DFT results

| compound | symmetry | functional | result |
|---|---|---|---|
| cubic strontium thorium fluoride (SrThF6) | Fm-3m | r²SCAN | nearest-neighbour bond length d(Th–F) 2.24 Å; nearest-neighbour bond length d(Sr–F) 2.42 Å |
| tetragonal calcium zinc chloride (CaZnCl4) | I41/a | r²SCAN | nearest-neighbour bond length d(Zn–Cl) 2.29 Å; nearest-neighbour bond length d(Ca–Cl) 2.83 Å |
| monoclinic SrLaPt2 intermetallic | P21/m | r²SCAN | shortest Pt–Pt distance 2.92 Å; nearest-neighbour bond length d(La–Pt) 3.00 Å; nearest-neighbour bond length d(Sr–Pt) 3.18 Å |
| Ca2CuIrO6 | C2/m | r²SCAN | nearest-neighbour bond length d(Ir–O) 1.91 Å; nearest-neighbour bond length d(Cu–O) 1.94 Å; nearest-neighbour bond length d(Ca–O) 2.26 Å |